Calculated properties

| Compound | System | Method | Remark | Electron-impact ionization rate coefficient (Maxwellian electrons, kT = 2 eV) [m³/s] | Electron-impact ionization rate coefficient (Maxwellian electrons, kT = 3 eV) [m³/s] | Electron-impact ionization rate coefficient (Maxwellian electrons, kT = 5 eV) [m³/s] | Electron-impact ionization rate coefficient (Maxwellian electrons, kT = 10 eV) [m³/s] |
|---|---|---|---|---|---|---|---|
| gaseous MoCl2 | name: molybdenum dichloride | binary-encounter-Bethe (BEB) theory on Hartree-Fock orbitals with an ωB97M-V threshold | not checked against measurements; Hartree-Fock's electronic state may differ from DFT's | 2.9e-16 | 2.5e-15 | 1.6e-14 | 8.2e-14 |
| gaseous Te(vinyl) | name: vinyltellurium | binary-encounter-Bethe (BEB) theory on Hartree-Fock orbitals with an ωB97M-V threshold | not checked against measurements | 7.6e-16 | 4.5e-15 | 2.2e-14 | 9e-14 |
| gaseous MoO(OH)2 | name: dihydroxooxomolybdenum | binary-encounter-Bethe (BEB) theory on Hartree-Fock orbitals with an ωB97M-V threshold | not checked against measurements; Hartree-Fock's electronic state may differ from DFT's; a ground state's spin is unsure | 1.6e-16 | 1.3e-15 | 9.1e-15 | 5.2e-14 |
| gaseous RhS | name: rhodium monosulfide | binary-encounter-Bethe (BEB) theory on Hartree-Fock orbitals with an ωB97M-V threshold | not checked against measurements; Hartree-Fock's electronic state may differ from DFT's | 5.9e-16 | 3.7e-15 | 1.9e-14 | 8e-14 |
| gaseous ClO | name: chlorine monoxide | binary-encounter-Bethe (BEB) theory on Hartree-Fock orbitals with an ωB97M-V threshold | not checked against measurements | 4.8e-17 | 5e-16 | 4e-15 | 2.4e-14 |
| gaseous ZnMe(dmae) | name: (2-dimethylaminoethoxo)(methyl)zinc | binary-encounter-Bethe (BEB) theory on Hartree-Fock orbitals with an ωB97M-V threshold | not checked against measurements | 4.4e-16 | 3.4e-15 | 2.2e-14 | 1.2e-13 |
| gaseous PO2 | name: phosphorus dioxide | binary-encounter-Bethe (BEB) theory on Hartree-Fock orbitals with an ωB97M-V threshold | not checked against measurements | 3e-17 | 3.8e-16 | 3.6e-15 | 2.5e-14 |
| gaseous LiCl | name: lithium chloride | binary-encounter-Bethe (BEB) theory on Hartree-Fock orbitals with an ωB97M-V threshold | not checked against measurements | 3.5e-16 | 2.5e-15 | 1.4e-14 | 5.7e-14 |
| gaseous IrCl3Br | name: bromotrichloroiridium | binary-encounter-Bethe (BEB) theory on Hartree-Fock orbitals with an ωB97M-V threshold | not checked against measurements; Hartree-Fock's electronic state may differ from DFT's; a ground state's spin is unsure | 2.4e-16 | 2.5e-15 | 1.9e-14 | 1.1e-13 |
| gaseous Rh(thd) | name: (2,2,6,6-tetramethyl-3,5-heptanedionato)rhodium | binary-encounter-Bethe (BEB) theory on Hartree-Fock orbitals with an ωB97M-V threshold | not checked against measurements; Hartree-Fock's electronic state may differ from DFT's; a ground state's spin is unsure; spin-contaminated | 1.3e-15 | 8.1e-15 | 4.7e-14 | 2.4e-13 |
| gaseous Ni(CO)2(OH2) | name: aquadicarbonylnickel | binary-encounter-Bethe (BEB) theory on Hartree-Fock orbitals with an ωB97M-V threshold | not checked against measurements; its ionization threshold is unsure; Hartree-Fock's electronic state may differ from DFT's | 3.3e-16 | 1.9e-15 | 1.1e-14 | 5.9e-14 |
| gaseous BH2(tBu) | name: (tert-butyl)borane | binary-encounter-Bethe (BEB) theory on Hartree-Fock orbitals with an ωB97M-V threshold | not checked against measurements | 1.9e-16 | 1.9e-15 | 1.4e-14 | 8.5e-14 |
| gaseous GaMeF2 | name: difluoro(methyl)gallium | binary-encounter-Bethe (BEB) theory on Hartree-Fock orbitals with an ωB97M-V threshold | not checked against measurements | 3.4e-17 | 4.6e-16 | 4.6e-15 | 3.3e-14 |
| gaseous InF3(PMe3) | name: trifluoro(trimethylphosphine)indium | binary-encounter-Bethe (BEB) theory on Hartree-Fock orbitals with an ωB97M-V threshold | not checked against measurements | 1.2e-16 | 1.3e-15 | 1.2e-14 | 8.4e-14 |
| gaseous PO2I | name: iododioxophosphorus | binary-encounter-Bethe (BEB) theory on Hartree-Fock orbitals with an ωB97M-V threshold | not checked against measurements | 1.5e-16 | 1.5e-15 | 1.1e-14 | 5.9e-14 |
| gaseous SnFBr3 | name: tribromofluorotin | binary-encounter-Bethe (BEB) theory on Hartree-Fock orbitals with an ωB97M-V threshold | not checked against measurements | 2.5e-16 | 2.6e-15 | 1.9e-14 | 1e-13 |
| gaseous In(MeCp)Me | name: methyl(methylcyclopentadienyl)indium | binary-encounter-Bethe (BEB) theory on Hartree-Fock orbitals with an ωB97M-V threshold | not checked against measurements | 1.6e-15 | 8.1e-15 | 3.8e-14 | 1.6e-13 |
| gaseous MoCp | name: (cyclopentadienyl)molybdenum | binary-encounter-Bethe (BEB) theory on Hartree-Fock orbitals with an ωB97M-V threshold | not checked against measurements; Hartree-Fock's electronic state may differ from DFT's | 1.9e-15 | 8.8e-15 | 3.7e-14 | 1.4e-13 |
| gaseous Ir(acac)(C4H6) | name: (acetylacetonato)(butadiene)iridium | binary-encounter-Bethe (BEB) theory on Hartree-Fock orbitals with an ωB97M-V threshold | not checked against measurements; Hartree-Fock's electronic state may differ from DFT's | 1.3e-15 | 7.9e-15 | 4.3e-14 | 2.1e-13 |
| gaseous SiH2(NMe2) | name: (dimethylamido)dihydridosilicon | binary-encounter-Bethe (BEB) theory on Hartree-Fock orbitals with an ωB97M-V threshold | not checked against measurements | 6.9e-16 | 3.7e-15 | 1.9e-14 | 8.7e-14 |
| gaseous HNMe2 | name: dimethylamine | binary-encounter-Bethe (BEB) theory on Hartree-Fock orbitals with an ωB97M-V threshold | not checked against measurements | 2.3e-16 | 1.6e-15 | 1e-14 | 5.4e-14 |
| gaseous HfCpCl2 | name: dichloro(cyclopentadienyl)hafnium | binary-encounter-Bethe (BEB) theory on Hartree-Fock orbitals with an ωB97M-V threshold | not checked against measurements; Hartree-Fock's electronic state may differ from DFT's | 9.5e-16 | 5.8e-15 | 3.2e-14 | 1.5e-13 |
| gaseous TiMeCl3 | name: trichloro(methyl)titanium | binary-encounter-Bethe (BEB) theory on Hartree-Fock orbitals with an ωB97M-V threshold | not checked against measurements; Hartree-Fock's electronic state may differ from DFT's | 2.3e-16 | 2.3e-15 | 1.8e-14 | 1e-13 |
| gaseous MoO2(OH)2 | name: dihydroxodioxomolybdenum | binary-encounter-Bethe (BEB) theory on Hartree-Fock orbitals with an ωB97M-V threshold | not checked against measurements; Hartree-Fock's electronic state may differ from DFT's | 5.9e-17 | 7.3e-16 | 6.8e-15 | 4.6e-14 |